Calculated properties

Compound; Space group; Method; net magnetic moment μ [μB per atom]
Co2PdPt3; P4/mmm; r2SCAN; 0.9